Relaxed structures from a DFT study of these cases:
- a Si dangling bond (backed by three Si) with P in place of the Si near the interface of Si2N2O on Si(001)
- a Si dangling bond (backed by three Si) near the interface of Si2N2O on Si(001)

They can include metastable forms and reference structures, such as a clean host or a free molecule. Learned potentials proposed many of the starting structures, and made any amorphous part.

A periodic cell (H7N50O25PSi160, charge +2), relaxed in r2SCAN:
243
Lattice="11.5491 0 0 0 11.5491 0 -0.0578 0.2343 28.0609" pbc="T T T"
O 7.345 7.475 0.126
N 11.326 0.232 0.173
N 3.492 3.332 0.373
Si 9.493 3.941 0.708
Si 6.544 11.477 0.664
Si 1.377 0.333 0.889
Si 5.091 3.691 0.929
Si 5.875 7.622 0.864
Si 1.278 7.758 0.915
P 10.423 7.785 0.867
Si 9.705 0.067 0.977
Si 2.062 4.021 1.135
Si 1.873 9.797 2.044
Si 5.813 1.801 2.12
Si 9.677 5.931 2.077
Si 5.956 9.634 2.101
Si 9.53 2.063 2.249
Si 5.596 5.705 2.197
Si 9.809 9.577 2.207
Si 1.675 2.086 2.423
Si 1.903 5.975 2.366
Si 7.668 5.825 3.432
Si 3.889 9.742 3.367
Si 3.808 1.902 3.488
Si 7.811 9.586 3.53
Si 7.634 1.978 3.588
Si 11.481 5.777 3.618
Si 0.092 9.733 3.623
Si 11.36 2.03 3.744
Si 3.823 5.924 3.68
Si 3.83 3.877 4.874
Si 7.684 3.939 4.888
Si 7.689 7.697 4.914
Si 11.538 7.758 4.936
Si 3.863 7.887 4.918
Si 3.83 11.577 4.887
Si 7.72 11.555 4.891
Si 11.512 0.065 5.017
Si 11.48 3.938 5.059
Si 5.754 3.932 6.239
Si 5.771 11.591 6.238
Si 1.93 0.061 6.296
Si 1.934 3.883 6.279
Si 9.544 3.925 6.34
Si 9.605 7.747 6.302
Si 1.929 7.779 6.281
Si 5.772 7.797 6.292
Si 9.581 11.587 6.336
Si 5.769 1.996 7.596
Si 1.939 5.821 7.62
Si 5.739 5.837 7.633
Si 1.926 1.982 7.657
Si 9.583 1.985 7.67
Si 9.589 5.836 7.691
Si 1.905 9.691 7.662
Si 5.769 9.715 7.661
Si 9.581 9.671 7.689
Si -0.017 1.994 8.997
Si 3.861 2.013 8.988
Si 7.657 1.999 9.014
Si 0.01 5.792 8.984
Si 3.831 5.809 9.013
Si 7.651 5.823 9.026
Si -0.016 9.686 9.022
Si 3.839 9.711 9.018
Si 7.662 9.715 9.053
Si 0.007 7.719 10.319
Si 3.832 7.751 10.329
Si -0.014 0.088 10.363
Si 3.842 0.116 10.364
Si 7.663 0.11 10.407
Si -0.005 3.892 10.395
Si 3.822 3.894 10.412
Si 7.661 3.897 10.412
Si 7.65 7.76 10.355
Si 9.618 7.719 11.638
Si 9.618 0.101 11.729
Si 1.919 0.164 11.719
Si 5.729 7.715 11.711
Si 1.92 7.754 11.688
Si 5.733 0.123 11.776
Si 1.897 3.895 11.808
Si 5.736 3.876 11.794
Si 9.615 3.887 11.761
Si 9.626 9.649 12.944
Si 1.908 9.739 12.941
Si 5.7 9.67 12.987
Si 5.752 5.809 13.117
Si 1.924 5.866 13.107
Si 9.573 5.852 13.057
Si 9.655 1.98 13.175
Si 1.892 1.996 13.255
Si 5.72 2.002 13.253
Si 7.678 9.53 14.217
Si 3.768 9.694 14.339
Si 0.008 9.826 14.281
Si 11.498 5.988 14.389
Si 7.735 1.937 14.533
Si 3.848 5.801 14.51
Si 7.681 5.766 14.476
Si -0.029 2.043 14.691
Si 3.786 1.989 14.711
Si 7.649 11.366 15.589
Si 7.593 7.736 15.743
Si 3.774 7.801 15.718
Si -0.031 7.994 15.663
Si -0.003 4.189 15.848
Si 7.819 3.883 15.912
Si 3.797 11.442 15.902
Si 11.432 11.5 15.931
Si 3.806 4.004 16.085
Si 9.556 8.218 16.917
Si 5.841 10.691 16.904
Si 1.851 7.867 17.093
Si 5.642 8.172 17.075
Si 5.891 3.67 17.242
Si 9.361 11.118 17.18
Si 9.738 4.417 17.332
Si 1.796 4.651 17.338
Si 1.819 11.106 17.268
O 9.279 1.008 17.999
N 1.685 6.31 18.032
N 1.896 9.446 17.978
N 9.095 9.587 18.049
N 6.085 2.196 18.264
H 10.094 3.345 18.285
O 5.313 7.267 18.438
O 1.49 3.508 18.488
Si 9.768 6.578 18.481
N 1.928 0.662 18.601
N 6.303 4.697 18.63
Si 6.154 0.5 18.737
N 8.254 7.152 19.092
Si 1.724 2.209 19.423
Si 5.497 5.979 19.44
Si 8.85 1.463 19.49
Si 6.643 3.266 19.514
Si 8.291 8.845 19.491
N 4.854 11.211 19.603
Si 3.314 0.345 19.718
Si 1.115 6.558 19.7
N 11.019 7.044 19.651
Si 1.649 9.457 19.695
N 7.499 0.479 19.875
H 7.904 6.671 19.917
O 6.808 9.387 19.924
N 3.371 2.055 19.958
N 8.244 3.022 19.968
N 4.103 5.138 20.007
O 0.067 9.655 20.016
N 2.103 7.914 20.347
O 10.127 1.168 20.439
N 2.512 10.632 20.608
Si 4.115 3.411 20.67
Si 10.841 8.406 20.727
O 5.709 3.117 20.848
N 1.34 5.311 20.79
O 6.267 6.477 20.844
Si 5.508 10.01 20.756
N 0.808 2.485 20.935
N 9.22 8.788 20.949
Si 2.998 5.471 21.261
N 4.723 8.59 21.439
Si 7.493 0.339 21.596
Si 10.845 2.066 21.591
Si 8.435 3.273 21.689
O 10.048 3.498 21.783
Si 1.338 3.895 21.789
Si 3.073 8.132 21.823
N 3.055 3.873 21.885
N 6.025 11.139 21.988
H 7.695 4.447 22.129
Si 5.903 7.455 22.124
O -0.025 8.208 22.189
Si 2.418 10.782 22.286
N 8.714 10.98 22.34
N 8.039 1.774 22.489
N 3.048 6.583 22.533
Si 8.678 9.298 22.493
O 3.61 0.194 22.706
N 7.158 8.489 22.752
O 1.069 11.428 22.844
N 2.595 9.266 23.003
Si 5.127 0.331 23.218
N 10.75 1.426 23.217
Si 9.138 0.719 23.411
N 5.169 2.042 23.392
H 6.048 2.54 23.424
N 0.795 4.248 23.432
N 5.372 6.409 23.496
H 6.767 8.845 23.626
Si 11.09 8.077 23.749
Si 0.813 1.091 23.891
O 7.94 6.08 23.892
N 10.526 6.499 23.93
N 9.724 9.125 23.926
N 2.2 2.128 23.966
Si 3.765 5.986 24.016
Si 3.871 2.617 24.304
Si 11.3 5.093 24.407
N 3.486 4.324 24.455
Si 6.521 5.982 24.639
Si 1.881 3.683 24.674
Si 2.179 9.37 24.657
Si 9.21 5.961 24.841
N 5.394 11.354 24.815
N 0.864 8.225 24.85
H 1.768 10.71 24.95
N 8.523 11.567 24.911
N 9.856 4.358 25.017
H 5.225 10.404 25.117
O 6.533 4.474 25.238
Si 9.208 10.034 25.296
N 3.184 6.794 25.436
O 0.564 0.731 25.457
O 6.45 7.113 25.816
O 3.414 9.309 25.784
N 0.665 5.52 25.857
Si 1.479 6.986 25.875
N 4.126 2.08 25.976
Si 5.41 0.972 26.069
O 8.086 9.205 26.147
N 6.858 1.953 26.156
N 9.786 1.745 26.34
N 1.627 3.234 26.344
O 8.953 6.712 26.264
O 10.418 10.497 26.295
Si 8.254 0.981 26.364
Si 9.752 3.44 26.444
Si 10.974 0.486 26.54
Si 6.867 3.624 26.602
Si 7.723 7.713 26.632
Si 3.504 7.949 26.681
Si 2.938 2.432 27.144
Si 0.789 4.421 27.247
N 8.362 3.896 27.369
N 1.922 7.668 27.414
O 5.443 11.654 27.463
O 5.776 4.223 27.595
N 10.782 3.991 27.696
O 2.413 1.013 27.804
O 4.669 8.005 27.766
N 8.142 0.278 28.012

A periodic cell (H7N50O25PSi160), relaxed in HSE06:
243
Lattice="11.5491 0 0 0 11.5491 0 -0.0578 0.2343 28.0609" pbc="T T T"
O 7.328 7.487 0.11
N 11.328 0.229 0.16
N 3.504 3.322 0.374
Si 9.509 3.94 0.723
Si 6.545 11.492 0.671
Si 1.378 0.328 0.888
Si 5.099 3.689 0.944
Si 5.863 7.628 0.86
Si 1.267 7.752 0.919
P 10.425 7.782 0.875
Si 9.708 0.067 0.971
Si 2.075 4.011 1.14
Si 1.866 9.796 2.031
Si 5.822 1.803 2.121
Si 9.683 5.931 2.083
Si 5.957 9.642 2.087
Si 9.537 2.054 2.245
Si 5.587 5.711 2.192
Si 9.807 9.585 2.203
Si 1.672 2.076 2.41
Si 1.901 5.971 2.361
Si 7.665 5.83 3.429
Si 3.886 9.743 3.362
Si 3.807 1.908 3.482
Si 7.81 9.585 3.528
Si 7.64 1.985 3.59
Si 11.483 5.77 3.62
Si 0.089 9.729 3.619
Si 11.361 2.034 3.743
Si 3.818 5.931 3.682
Si 3.831 3.878 4.858
Si 7.689 3.943 4.88
Si 7.686 7.701 4.91
Si 11.537 7.758 4.927
Si 3.861 7.894 4.912
Si 3.822 11.58 4.874
Si 7.718 11.559 4.881
Si 11.507 0.065 5.006
Si 11.479 3.933 5.055
Si 5.75 3.939 6.229
Si 5.766 11.592 6.228
Si 1.924 0.061 6.289
Si 1.934 3.886 6.27
Si 9.544 3.931 6.338
Si 9.604 7.745 6.299
Si 1.926 7.781 6.278
Si 5.768 7.799 6.292
Si 9.578 11.587 6.33
Si 1.925 1.987 7.646
Si 5.769 2.001 7.582
Si 1.941 5.82 7.611
Si 5.737 5.836 7.628
Si 9.579 1.988 7.662
Si 9.587 5.836 7.69
Si 1.899 9.695 7.657
Si 5.764 9.72 7.655
Si 9.577 9.671 7.685
Si -0.019 1.995 8.99
Si 3.856 2.016 8.979
Si 7.653 2 9.006
Si 0.012 5.796 8.98
Si 3.826 5.813 9.009
Si 7.648 5.829 9.025
Si -0.02 9.687 9.02
Si 3.832 9.713 9.015
Si 7.657 9.717 9.051
Si 0.005 7.718 10.32
Si 3.827 7.752 10.326
Si -0.018 0.091 10.361
Si 3.84 0.124 10.36
Si 7.658 0.115 10.404
Si -0.005 3.893 10.394
Si 3.82 3.897 10.408
Si 7.659 3.896 10.408
Si 7.643 7.761 10.356
Si 9.613 7.726 11.633
Si 9.613 0.104 11.725
Si 1.914 0.163 11.718
Si 5.719 7.725 11.706
Si 1.919 7.756 11.69
Si 5.727 0.127 11.772
Si 1.896 3.893 11.809
Si 5.733 3.878 11.789
Si 9.611 3.889 11.759
Si 1.907 9.74 12.95
Si 9.625 9.653 12.945
Si 5.694 9.675 12.986
Si 5.744 5.816 13.11
Si 1.922 5.869 13.11
Si 9.574 5.857 13.055
Si 9.655 1.979 13.177
Si 1.889 1.993 13.259
Si 5.719 2.009 13.254
Si 7.668 9.544 14.202
Si 3.772 9.695 14.339
Si 0.001 9.825 14.277
Si 11.493 5.992 14.386
Si 7.731 1.941 14.527
Si 3.85 5.801 14.507
Si 7.674 5.78 14.464
Si 3.787 1.983 14.707
Si 11.515 2.037 14.69
Si 7.656 11.367 15.592
Si 3.772 7.803 15.722
Si 7.596 7.753 15.729
Si -0.024 7.998 15.667
Si -0.003 4.191 15.847
Si 7.812 3.895 15.899
Si 3.794 11.437 15.91
Si 11.438 11.489 15.942
Si 3.804 4.003 16.081
Si 9.55 8.228 16.909
Si 5.844 10.689 16.896
Si 1.849 7.865 17.087
Si 5.65 8.172 17.06
Si 5.892 3.669 17.231
Si 9.362 11.12 17.165
Si 9.727 4.431 17.31
Si 1.796 4.644 17.326
Si 1.828 11.1 17.265
O 9.285 1.003 18.006
N 1.685 6.303 18.031
N 1.905 9.443 17.986
N 9.1 9.593 18.048
N 6.083 2.194 18.262
H 10.047 3.358 18.273
O 5.325 7.257 18.425
O 1.496 3.497 18.481
Si 9.768 6.59 18.463
N 1.939 0.655 18.61
N 6.3 4.688 18.629
Si 6.154 0.497 18.727
N 8.261 7.162 19.092
Si 1.731 2.205 19.42
Si 5.499 5.975 19.428
Si 8.846 1.459 19.486
Si 6.638 3.258 19.508
Si 8.3 8.857 19.476
N 11.021 7.044 19.642
N 4.859 11.215 19.606
Si 3.317 0.342 19.717
Si 1.116 6.555 19.685
Si 1.66 9.452 19.691
N 7.493 0.483 19.876
H 7.906 6.684 19.913
O 6.818 9.396 19.932
N 3.37 2.051 19.968
N 8.24 3.017 19.965
N 4.106 5.134 20.003
O 0.084 9.651 20.035
N 2.107 7.907 20.345
O 10.12 1.172 20.443
N 2.529 10.622 20.615
Si 4.116 3.415 20.663
Si 10.845 8.399 20.719
O 5.706 3.118 20.845
N 1.344 5.312 20.786
O 6.257 6.478 20.837
Si 5.516 10.019 20.754
N 0.806 2.49 20.931
N 9.229 8.799 20.938
Si 2.999 5.475 21.251
N 4.727 8.6 21.44
Si 7.493 0.342 21.592
Si 10.844 2.069 21.587
Si 8.434 3.263 21.679
O 10.043 3.494 21.779
Si 1.342 3.896 21.786
Si 3.077 8.136 21.811
N 3.058 3.879 21.881
N 6.025 11.146 21.992
H 7.695 4.437 22.126
Si 5.901 7.457 22.114
O -0.039 8.182 22.187
Si 2.423 10.777 22.29
N 8.709 10.981 22.34
N 8.041 1.771 22.486
N 3.066 6.587 22.52
Si 8.681 9.298 22.479
N 7.166 8.479 22.742
O 3.614 11.723 22.739
O 1.083 11.443 22.838
N 2.581 9.256 22.997
Si 5.132 0.331 23.228
N 10.752 1.424 23.207
Si 9.14 0.719 23.405
N 5.162 2.042 23.396
H 6.037 2.544 23.414
N 0.792 4.251 23.428
N 5.377 6.412 23.492
H 6.793 8.807 23.632
Si 11.079 8.068 23.744
Si 0.815 1.101 23.885
O 7.942 6.067 23.891
N 10.519 6.493 23.947
N 9.723 9.127 23.914
N 2.194 2.146 23.964
Si 3.768 5.991 24.007
Si 3.861 2.62 24.306
N 3.484 4.332 24.45
Si 11.298 5.088 24.408
Si 6.524 5.994 24.639
Si 1.878 3.702 24.684
Si 2.16 9.353 24.65
N 0.854 8.204 24.843
N 5.41 11.364 24.824
Si 9.204 5.951 24.85
H 1.718 10.685 24.934
N 8.53 11.577 24.907
N 9.86 4.357 25.027
H 5.217 10.424 25.135
O 6.539 4.499 25.263
Si 9.213 10.043 25.284
O 0.563 0.731 25.446
N 3.182 6.806 25.422
N 0.694 5.491 25.84
O 6.456 7.145 25.79
O 3.39 9.313 25.779
Si 1.481 6.974 25.869
N 4.126 2.085 25.972
Si 5.422 0.991 26.069
N 6.869 1.968 26.147
O 8.103 9.206 26.136
N 9.793 1.748 26.33
N 1.637 3.227 26.346
O 8.936 6.705 26.265
O 10.425 10.501 26.273
Si 8.26 0.987 26.37
Si 10.978 0.487 26.536
Si 9.759 3.44 26.456
Si 6.88 3.632 26.615
Si 7.722 7.724 26.628
Si 3.488 7.955 26.68
Si 2.944 2.427 27.153
Si 0.803 4.409 27.253
N 8.375 3.894 27.38
N 1.913 7.656 27.406
O 5.452 11.679 27.461
O 5.792 4.219 27.613
N 10.791 3.996 27.696
O 2.411 1.007 27.797
O 4.659 8.007 27.754
N 8.143 0.288 28.003
